First-principles data

We ran r²SCAN on Ba on Hf's site next to interstitial H in monoclinic HfO2 in P21/c (remark: the host may rearrange around Ba_Hf–H_i(+1); the host may rearrange around Ba_Hf(0)) and found that its E_bind for Ba_{Hf}^0 + H_{i}^+1 → (Ba_{Hf}-H_{i})^+1 (energy released on pairing) is 0.45 eV.

We ran r2SCAN with HSE06 band edges on Dy on Al's site in kyanite-type Al2GeO5 in P-1 (site 2i at 0.45 0.71 0.7, in the growth that favours it most) (remark: further charges may be stable) and found that its formation energy ΔE_f with the Fermi level at the center of the bandgap is 2.38 eV.

When the (0001) surface of hexagonal Sr3CrN3 in P63/m (terminated by Sr3CrN3 over Sr3CrN3) is calculated with r²SCAN, the E_vac − E_F is 2.39 eV.

When the (110) surface of zinc-blende ZnO (terminated by ZnO over ZnO, from the bulk band edges) is calculated with HSE, the E_vac − E_CBM is 4.55 eV. Experimentally, ZnO (P63mc) has an electron affinity of 4.17 eV.

We ran r2SCAN+rVV10 with HSE06 band edges on a S-for-N substitution in orthorhombic Zn(NH3)CO3 in Pna21 (in equilibrium with the phases into which the crystal would decompose) and found that its formation energy ΔE_f with the Fermi level at the center of the bandgap is 2.83 eV.

We ran r2SCAN+rVV10 with HSE06 band edges on a P vacancy defect in orthorhombic HfP2S6 in Fdd2 and found that its charge-state transition level (+1/0) referenced to the VBM is 1.38 eV, its donor ionization energy (+1/0) is 1.87 eV, its acceptor ionization energy (0/-1) is 1.71 eV and its charge-state transition level (0/-1) under the CBM is 1.53 eV.

When the (100) surface of monoclinic Ti3NbO8 in P2/m (terminated by a half-occupied layer of O over a half-occupied layer of Ti, a half-occupied layer of O and O) is calculated with r2SCAN+U, the surface energy per unit area is 0.84 J m-2.

When the (001) surface of orthorhombic HoZn3 in Pnma (terminated by Ho over Zn) is calculated with r²SCAN, the outward relaxation of surface Ho atoms relative to the slab center is -0.09 Å.